At the r2SCAN level, Y₄AuSe₂S (P2/m) shows a volume of 24 Å³/atom.

At the r2SCAN level, GdRhZn (Pnma) shows an electrons per atom (filled shells, Zn 3d) of 9.9 and a band centre from the Fermi level (filled shells, Zn 3d) of -7.24 eV.